formula & symmetry & functional & remark & result & expt. \\
\hline
tetragonal Mg₃Mn₂Al₃ & P4/mmm & r2SCAN meta-GGA & - & largest atom-resolved magnetic moment 3.26 Bohr magnetons; volume magnetization μ0M 0.00 T; abs(P(EF)) 0.00 %; energy of the lowest non-ferromagnetic order relative to the ferromagnetic state -38 meV per magnetic atom & - \\
monoclinic La₂NiMnO₆ & - & r2SCAN+U & - & largest atom-resolved magnetic moment 2.73 Bohr magnetons; volume magnetization μ0M 0.50 T; energy of the lowest non-ferromagnetic order relative to the ferromagnetic state 30 meV per magnetic atom & saturation moment per atom = 0.496 μB (double perovskite, ceramic, low temperature); La2NiMnO6 (double perovskite): ordered moment = 3 μB (ceramic, for Mn, neutron diffraction) \\
tetragonal Mn₃GaH & P4mm & r2SCAN meta-GGA & - & largest atom-resolved magnetic moment 2.79 Bohr magnetons; volume magnetization μ0M 0.00 T; abs(P(EF)) 0.00 %; energy of the lowest non-ferromagnetic order relative to the ferromagnetic state -40 meV per magnetic atom & - \\
orthorhombic ThCo₃ & Cmcm & r2SCAN meta-GGA & - & largest atom-resolved magnetic moment 1.81 Bohr magnetons; volume magnetization μ0M 0.00 T; abs(P(EF)) 0.00 % & - \\
orthorhombic Cr₅C₂Se & Cmmm & r2SCAN meta-GGA & the magnetic order is undecided & largest atom-resolved magnetic moment 3.67 Bohr magnetons; volume magnetization μ0M 0.76 T; abs(P(EF)) 80 % & - \\
Sc3Fe3Si2B & P-62m & r2SCAN meta-GGA & - & largest atom-resolved magnetic moment 2.62 Bohr magnetons; volume magnetization μ0M 0.00 T; abs(P(EF)) 0.00 %; energy of the lowest non-ferromagnetic order relative to the ferromagnetic state -6 meV per magnetic atom & - \\
monoclinic VOF & P2/m & r2SCAN+U & - & largest atom-resolved magnetic moment 1.54 Bohr magnetons; volume magnetization μ0M 0.00 T; energy of the lowest non-ferromagnetic order relative to the ferromagnetic state -67.3 meV per magnetic atom & - \\
Mn2AlO2F3 & Pc & r2SCAN+U & the magnetic order is undecided & largest atom-resolved magnetic moment 4.24 Bohr magnetons; volume magnetization μ0M 0.31 T; energy of the lowest non-ferromagnetic order relative to the ferromagnetic state -21 meV per magnetic atom & - \\
orthorhombic NdRu₂O₅ & Pnma & r2SCAN meta-GGA & 4f moments left out; the magnetic order is undecided & largest atom-resolved magnetic moment 0.30 Bohr magnetons; volume magnetization μ0M 0.00 T; abs(P(EF)) 0.00 %; energy of the lowest non-ferromagnetic order relative to the ferromagnetic state -8 meV per magnetic atom & - \\
hexagonal BaNi₂SiO₆ & P-6c2 & r2SCAN+U & - & largest atom-resolved magnetic moment 1.62 Bohr magnetons; volume magnetization μ0M 0.00 T; energy of the lowest non-ferromagnetic order relative to the ferromagnetic state -6 meV per magnetic atom & - \\
rhombohedral Fe₃Co₃Rh₂ & R-3m & r2SCAN meta-GGA & - & largest atom-resolved magnetic moment 3.19 Bohr magnetons; volume magnetization μ0M 1.98 T; abs(P(EF)) 60 %; energy of the lowest non-ferromagnetic order relative to the ferromagnetic state 189 meV per magnetic atom & - \\
V2ZnSn2 & I4/mmm & r2SCAN meta-GGA & - & largest atom-resolved magnetic moment 1.77 Bohr magnetons; volume magnetization μ0M 0.00 T; abs(P(EF)) 0.00 %; energy of the lowest non-ferromagnetic order relative to the ferromagnetic state -144 meV per magnetic atom & - \\
hexagonal GdAsO₃ & P6₃/mmc & HSE06 hybrid DFT & - & largest atom-resolved magnetic moment 6.88 Bohr magnetons; volume magnetization μ0M 0.00 T; energy of the lowest non-ferromagnetic order relative to the ferromagnetic state -2 meV per magnetic atom & - \\
NaFeB2O6 & C2/c & r2SCAN meta-GGA & - & largest atom-resolved magnetic moment 2.00 Bohr magnetons; volume magnetization μ0M 0.00 T; energy of the lowest non-ferromagnetic order relative to the ferromagnetic state -22 meV per magnetic atom & - \\
monoclinic Cu₅ScO₄ & Pc & r2SCAN meta-GGA & - & largest atom-resolved magnetic moment 0.57 Bohr magnetons; volume magnetization μ0M 0.00 T; abs(P(EF)) 0.00 %; energy of the lowest non-ferromagnetic order relative to the ferromagnetic state -55 meV per magnetic atom & - \\
triclinic Ba₂BiCoO₅ & P1 & r2SCAN+U & - & largest atom-resolved magnetic moment 2.43 Bohr magnetons; volume magnetization μ0M 0.00 T; energy of the lowest non-ferromagnetic order relative to the ferromagnetic state -9.1 meV per magnetic atom & - \\
rhombohedral BaMoO₃ & R-3m & r2SCAN meta-GGA & - & largest atom-resolved magnetic moment 0.70 Bohr magnetons; volume magnetization μ0M 0.00 T; abs(P(EF)) 0.00 %; energy of the lowest non-ferromagnetic order relative to the ferromagnetic state -28 meV per magnetic atom & - \\
TbRuO4 & P21/c & r2SCAN meta-GGA & 4f moments left out & largest atom-resolved magnetic moment 1.37 Bohr magnetons; volume magnetization μ0M 0.00 T; energy of the lowest non-ferromagnetic order relative to the ferromagnetic state -147 meV per magnetic atom & - \\
hexagonal Co₆RhPt & P-6m2 & r2SCAN meta-GGA & - & largest atom-resolved magnetic moment 2.05 Bohr magnetons; volume magnetization μ0M 1.54 T; abs(P(EF)) 66 %; energy of the lowest non-ferromagnetic order relative to the ferromagnetic state 81 meV per magnetic atom & - \\
monoclinic NiFeHTeO₆ & P2₁ & r2SCAN+U & - & largest atom-resolved magnetic moment 3.97 Bohr magnetons; volume magnetization μ0M 0.00 T; energy of the lowest non-ferromagnetic order relative to the ferromagnetic state -69 meV per magnetic atom & - \\
Mn2Si3O8 & P-4 & r2SCAN+U & - & largest atom-resolved magnetic moment 4.06 Bohr magnetons; volume magnetization μ0M 0.00 T; energy of the lowest non-ferromagnetic order relative to the ferromagnetic state -140 meV per magnetic atom & - \\
rhombohedral Cr₄Si & R-3m & r2SCAN meta-GGA & - & largest atom-resolved magnetic moment 1.59 Bohr magnetons; volume magnetization μ0M 0.00 T; abs(P(EF)) 0.00 %; energy of the lowest non-ferromagnetic order relative to the ferromagnetic state -78 meV per magnetic atom & - \\
NiMoO3 & R3c & r2SCAN+U & - & largest atom-resolved magnetic moment 1.64 Bohr magnetons; volume magnetization μ0M 0.00 T; energy of the lowest non-ferromagnetic order relative to the ferromagnetic state -63 meV per magnetic atom & - \\
hexagonal ThMn₂Al₃ & P6/mmm & r2SCAN meta-GGA & - & largest atom-resolved magnetic moment 3.43 Bohr magnetons; volume magnetization μ0M 0.72 T; abs(P(EF)) 47 %; energy of the lowest non-ferromagnetic order relative to the ferromagnetic state 69 meV per magnetic atom & - \\
cubic ordered Hf₀.₅Ti₀.₅F₃ & Fm-3m & r2SCAN+U & - & largest atom-resolved magnetic moment 1.41 Bohr magnetons; volume magnetization μ0M 0.00 T; energy of the lowest non-ferromagnetic order relative to the ferromagnetic state -1.6 meV per magnetic atom & - \\
orthorhombic Ti₄MnN₂ & Cmcm & r2SCAN meta-GGA & - & largest atom-resolved magnetic moment 2.10 Bohr magnetons; volume magnetization μ0M 0.00 T; abs(P(EF)) 0.00 %; energy of the lowest non-ferromagnetic order relative to the ferromagnetic state -78 meV per magnetic atom & - \\
monoclinic BiRuO₄ & C2/c & HSE06 hybrid DFT & - & largest atom-resolved magnetic moment 1.51 Bohr magnetons; volume magnetization μ0M 0.00 T & - \\
monoclinic MgFe₅As₆ & P2₁/m & r2SCAN meta-GGA & - & largest atom-resolved magnetic moment 2.58 Bohr magnetons; volume magnetization μ0M 0.00 T; abs(P(EF)) 0.00 %; energy of the lowest non-ferromagnetic order relative to the ferromagnetic state -61 meV per magnetic atom & - \\
Ni2FeAlV2O8 & C2/m & r2SCAN+U & - & largest atom-resolved magnetic moment 3.93 Bohr magnetons; volume magnetization μ0M 0.41 T; energy of the lowest non-ferromagnetic order relative to the ferromagnetic state -83 meV per magnetic atom & - \\
monoclinic YIrO₄ & P2₁/c & r2SCAN meta-GGA & - & largest atom-resolved magnetic moment 0.71 Bohr magnetons; volume magnetization μ0M 0.00 T; energy of the lowest non-ferromagnetic order relative to the ferromagnetic state -41.3 meV per magnetic atom & - \\
orthorhombic Co₃Ni & Pmmn & r2SCAN meta-GGA & - & largest atom-resolved magnetic moment 1.93 Bohr magnetons; volume magnetization μ0M 1.65 T; abs(P(EF)) 51 %; energy of the lowest non-ferromagnetic order relative to the ferromagnetic state 123 meV per magnetic atom & - \\
monoclinic BaCoGaN₂ & C2/c & r2SCAN meta-GGA & - & largest atom-resolved magnetic moment 1.63 Bohr magnetons; volume magnetization μ0M 0.00 T; energy of the lowest non-ferromagnetic order relative to the ferromagnetic state -10 meV per magnetic atom & - \\